compound	case	method	remark	O 1s binding energy shift without final-state effects, relative to the O average in the defect-free film [eV]	O 1s BE shift (initial state only, same atom, defective minus pristine) [eV]
InGaZnO4 (amorphous, quench rate = 270 K/ps)	O atom (bonded to 2 In, 1 Ga and 1 Zn; 3.93 Å from the defect) at interstitial H (charge -1; as H on metal; nearest metals In at 1.9 Å, In at 1.9 Å, Zn at 2.9 Å, Ga at 3.1 Å and Zn at 3.7 Å)	r²SCAN	not checked against measurements; a learned potential made the glass; usually not the lowest form at this charge; without the cell's charged background, about 0.2 eV higher per unit of positive charge; with the core hole its sign may differ	-0.14	-0.07